First-principles data

At the PBEsol level, a neutral gallium-on-phosphorus antisite defect (Ga_P) (site 2 of 4) in triclinic GaAl3P4 (P1) (32-atom cell) (remark: doubtful: it relaxed to a cell whose proportions differ from the given one's by over 8%) shows a net magnetic moment of the simulation cell (spin only) of 1.984 μB and a highest spin moment of any atom of 0.340 μB.

According to PBE, orthorhombic Ge3Si3N8 (Imm2) has a unit-cell parameter a of 5.692 Å, a b-axis length of 5.716 Å and a c lattice constant of 8.068 Å.

According to PBE, indium substituting for cadmium (In_Cd) (site 2 of 3) in trigonal CdZnTe2 (P3m1) (16.7% In) (remark: doubtful) has a net magnetic moment of the simulation cell (spin only) of 0.108 μB and a highest spin moment of any atom of 0.018 μB.

At the PBE level, the (111) facet of diamond cubic elemental silicon (6.3 Å film, hydrogen-capped) shows an electron affinity (EA) of 3.5 eV.

At the LDA level, a (110)-oriented film of metallic rhodium (about 8 Å thick, with Ni for the outermost Rh) shows an average DOS within approximately ±0.2 eV of the Fermi level of 1.889 states/eV per atom, a spin polarization near the Fermi level of -6.31 % and a highest spin moment of any atom of 0.517 μB.

At the PBEsol level, the (11-20) facet of rhombohedral Ta2CAl (R-3m) (7.7 Å film) shows an average DOS within approximately ±0.2 eV of the Fermi level of 0.601 states/eV per atom.

According to PBEsol, the (11-20) facet of rhombohedral In2Al3P2As3 (R3m) (6.1 Å film) has a mean nearest-neighbor separation of 2.421 Å, a film thickness (nucleus to nucleus) of 4.874 Å and a minimum distance between any two atoms of 2.318 Å.

According to PBEsol, a neutral W vacancy in WO3 (P4/mmm) (under -1% of biaxial strain in the (001) plane, 32-atom cell) (remark: doubtful: the moment doesn't fit the electron count, so bands are partly filled on this k-mesh) has a net magnetic moment of the simulation cell (spin only) of 5.781 μB and a highest spin moment of any atom of 0.974 μB.

According to PBE, cubic Si5Ge3 (P-43m) has an ω_max(Γ) of the simulation cell of 451.0 cm⁻¹.

According to PBE, gold substituting for platinum (Au_Pt) in C15 CaPt2 (Fd-3m) (6.25% Au) has an average DOS within approximately ±0.4 eV of the Fermi level of 0.601 states/eV per atom.

According to MACE-MPA-0 (machine-learned potential), cubic CdGeFe4O8 (F-43m) has an ω_max(Γ) of the simulation cell of 644.4 cm⁻¹.

At the PBE level, Al substituting for Ga (site 2 of 2) in ZrGa3 (I4/mmm) (3.7% Al) shows an average DOS within approximately ±0.4 eV of the Fermi level of 0.311 states/eV per atom.